First-principles data

DFT (r2SCAN) predicts that CaCu$_{8}$Sb$_{4}$ [I4/m] has a states at Fermi level with spin-orbit coupling of 0.29 per eV per atom.